Formula  Symmetry  Case  Functional  Remark  Result
SrMg2V2O8  I41cd, tetragonal  -  DFT-r2SCAN  -  bulk modulus 91 GPa
GeSi2O6  C2/c, monoclinic  -  TASK  -  calculated band gap 7.00 eV
Ag2CdGeSe2S2  C2, monoclinic  (100) slab  r²SCAN+rVV10  -  semilocal electron affinity 4.56 eV; semilocal ionisation energy 5.23 eV
CaGaP  Pnma, orthorhombic  -  r²SCANh  -  formation energy -0.95 eV/atom
LaSbS3  P21/c, monoclinic  -  r²SCAN+rVV10  -  binding energy of a hydrogen-like donor 114.0 meV; orbital radius of a hydrogen-like donor 4.01 Å; static permittivity that screens a point charge 16.3
Ta2MnFe3  P63/mmc, hexagonal  (0001) slab  DFT-r2SCAN  -  adsorption energy of Cl by r2SCAN -2.25 eV
In2GeS  I-42d, tetragonal  -  DFT-HSE06  -  calculated band gap 0.68 eV
Zr5Al3N  P63/mcm, hexagonal  -  DFT-r2SCAN  -  formation energy -0.80 eV/atom
ReOs3  P63/mmc, hexagonal  -  DFT-r2SCAN  -  density 22.20 g/cm³; energy above competing phases -26 meV/atom; cohesive energy 8.07 eV/atom; states at Fermi level 0.55 per eV per atom
Mg3MoO6  R-3  -  vdW-DF-cx  -  density 4.03 g/cm³; energy above competing phases 40 meV/atom
Y2Ru2Al  Immm, orthorhombic  (013) slab  DFT-r2SCAN  -  surface energy 1.44 J/m2
HfZr5N5  C2/m, monoclinic  S_i  DFT-r2SCAN  with one N atom pushed out of its site, with the framework broken  binding energy of one added S atom 1.46 eV
CuAsTe  Pnma  -  DFT-r2SCAN  -  formation energy -0.07 eV/atom
ordered Ga0.875Al0.125P  F-43m, cubic  Cd_Al  the study of a defect (r²SCAN, against HSE06's band edges)  -  defect's formation energy in mid-gap, under the growth that favours it 0.44 eV; defect's formation energy in mid-gap on its cheapest site, under the growth that favours it 0.44 eV
MgPt5Si  P4/mmm  -  DFT-r2SCAN  -  bulk modulus 211 GPa
Mg24CdZn4Ni3O32  I4/mmm, tetragonal  -  r²SCAN+U  -  density 4.50 g/cm³; energy above competing phases 27 meV/atom
Ca2TmCu6Ge6  Fmmm, orthorhombic  -  DFT-r2SCAN  -  bulk modulus 97 GPa
Cr5(PO4)4  P-1, triclinic  -  r²SCAN+U+rVV10  -  bulk modulus 92 GPa
Sc3NbO  Pm-3m, cubic  -  DFT-r2SCAN  -  elongation of the equilibrium shape 1; flatness of the equilibrium shape 1; mean surface energy of the equilibrium shape 1.375 J/m²; formation energy of a 5 nm particle -0.964 eV per atom
NaCu2S2  P-3m1  (0001) surface, slab: large  RPBE  -  adsorption energy of Cl by RPBE 0.85 eV
Sc18Mo2PoO36  P-3, trigonal  -  r²SCANh  -  calculated band gap 3.36 eV
BiSbTe3  R3m  neutral Te vacancy, Te-rich  r²SCAN+rVV10  -  formation energy 1.67 eV
Ni3RuGe4  Pm, monoclinic  -  DFT-r2SCAN  -  shear modulus 82 GPa; Young's modulus 210 GPa
GaGeTe  R-3m  -  r²SCAN+rVV10  -  bulk modulus 33 GPa